Simulation summary

vdW-DF-cx run on CaF2-type CoSi2, point defect Cu_Co, 1 in 8 (remark: doubtful: it includes the strain energy of another functional's geometry) finished: ΔE_sub = 1.55 eV